{"formula": "cubic ZrNb3N4", "sg": "#221", "xc": "DFT (PBEsol)", "remark": "doubtful: it includes the strain energy of another functional's geometry", "mixing energy relative to ZrN and NbN in the Fm-3m structure [meV/atom]": 0.805}